* LiMn2FeO4 (I-42m): r²SCAN+U formation energy -1.9 eV per atom
* Cu2MoTe5 (P1): r²SCAN+rVV10 formation energy -0.1 eV per atom